Calculations on hexagonal Y6RhSn2 [P-62m, hexagonal] with r²SCAN yield a volume of 27.7 A^3/atom.
Calculations on monoclinic Ca3Au4P2 [C2/m, monoclinic] with r²SCAN yield a Vzz at the P nucleus of -5.55 ×10²¹ V/m² and an asymmetry parameter of the electric field gradient at P of 0.33.
With r2SCAN+rVV10, we obtain for monoclinic BiSe2 [C2/m, monoclinic] a single-crystal elastic constant C11 of 43.6 GPa, a single-crystal elastic constant C12 of 16.6 GPa, a single-crystal elastic constant C13 of 13.1 GPa, a single-crystal elastic constant C22 of 65.1 GPa, a single-crystal elastic constant C23 of 5.5 GPa and a single-crystal elastic constant C33 of 28.8 GPa.
Calculations on monoclinic NiCo2Se6 [C2/m, monoclinic] with r2SCAN+rVV10 (remark: elastically unstable) yield a single-crystal elastic constant C11 of 52.5 GPa, a single-crystal elastic constant C12 of 59.4 GPa, a single-crystal elastic constant C13 of 42.5 GPa, a single-crystal elastic constant C22 of 146 GPa, a single-crystal elastic constant C23 of 70.4 GPa and a single-crystal elastic constant C33 of 121 GPa.
Calculations on Ca2Ir3In5 [Cmc21] with r²SCAN yield a computed VBM–CBM gap of 0.00 eV.
Calculations on rhombohedral CaAcPS [R3m, rhombohedral] with r2SCAN+rVV10 shifted to the HSE06 gap yield a static refractive index n(0) of 2.65, a high-frequency dielectric constant of 7.01, a refractive index at 589 nm of 3.26, a long-wavelength refractive-index anisotropy of 0.067, a birefringence at a wavelength of 589 nm of 0.109 and a direct absorption onset at α = 1 μm⁻¹ of 1.89 eV.
Calculations on Sr2Mn2O4Te [Pnma] with r²SCAN yield a mean net atomic charge of Sr from Bader analysis of 1.59 e, a mean net atomic charge of Mn from Bader analysis of 1.61 e, a mean net atomic charge of O from Bader analysis of -1.29 e and a mean net atomic charge of Te from Bader analysis of -1.26 e.
With r²SCAN, we obtain for monoclinic Fe2Ni8Pd [C2/m, monoclinic] a mean net atomic charge of Fe from Bader analysis of 0.46 e, a mean net atomic charge of Ni from Bader analysis of -0.07 e and a mean net atomic charge of Pd from Bader analysis of -0.40 e.
Calculations on IrS4 [P21/c] with r2SCAN+rVV10 yield a mean atoms-in-molecules (AIM) basin volume for Ir of 15.3 Å3 and a mean atoms-in-molecules (AIM) basin volume for S of 19.5 Å3.
Calculations on rhombohedral La2Rh2Ir5 [R-3m, rhombohedral] with r²SCAN yield a DOS(EF) of 0.83 per eV per atom.
Calculations on tetragonal Ca4TlPb3 [P4/mmm, tetragonal] with r²SCAN yield a mean atoms-in-molecules (AIM) basin volume for Ca of 15.8 Å3, a mean atoms-in-molecules (AIM) basin volume for Tl of 40.3 Å3 and a mean atoms-in-molecules (AIM) basin volume for Pb of 44.7 Å3.
With r2SCAN+rVV10, we obtain for C10H16N2O8Pd [P1] a CBM effective mass of 27.00 mₑ.